Calculated properties

PET-OMat-S (machine-learned potential) gives the (100) Nb1 Si4 W1 surface (space group Cmmm, No. 65) (thickness t = 4.6 Å) a surface energy of 1.82 J/m2.